LDA predicts that monoclinic Cd$_{2}$SSe [Pm, No. 6] has a calculated width of the largest electronic gap close to E$_{F}$ of 0.576 eV and a calculated electronic gap between occupied and empty levels of 0.576 eV.
LDA gives the point defect Ag$_{Al}$ in MAX-phase AlNTi$_{2}$ (with 12.5% silver) a density of states within about 0.4 eV of the Fermi energy of 0.478 states/eV per atom.
HLE16 gives the neutral point defect Vac$_{P}$ (site 5 of 5) in trigonal Al$_{5}$AsGaP$_{5}$ [P3m1, No. 156] (supercell of 48 atoms) (remark: doubtful) a calculated width of the largest electronic gap close to E$_{F}$ of 0.265 eV.
PET-OMat-S (machine-learned potential) gives the (100) facet of orthorhombic Mg$_{3}$Zn$_{2}$ [Immm, No. 71] (film thickness 6.6 Å) an E$_{surf}$ of 0.72 J m⁻².